DFT results

| compound | symmetry | system | theory | remark | result |
|---|---|---|---|---|---|
| cleavage of the Si–Br bond in the Si(SiH₃)₃–Br cluster model of halogen-etched silicon by OH⁻ in aqueous solution | - | 3 further explicit waters, etchant at 1 mol/L, direct path with no adduct | DLPNO-CCSD(T)/CBS//B3LYP-D4 plus ωB97M-V/SMD solvation | this method missed its lab check; the change with temperature is unreliable; rough, as its top isn't a saddle | log10 of the pseudo-first-order Eyring rate constant per bond in s⁻¹ at 80 °C and 1 mol/L etchant 4.3 |
| cubic Li₂PdGa | F4̄3m | averaged over orientations, single crystal with fully diffuse surfaces | PBEsol + a Boltzmann size-effect model | not checked against measurements; its bulk resistivity comes from a calculation that missed its lab check | film resistivity ρ at t = 5 nm, T = 295 K 15.9 micro-ohm cm; film resistivity ρ at t = 10 nm, T = 295 K 12.1 micro-ohm cm; film resistivity ρ at t = 20 nm, T = 295 K 10.1 micro-ohm cm; film resistivity ρ at t = 50 nm, T = 295 K 8.95 micro-ohm cm |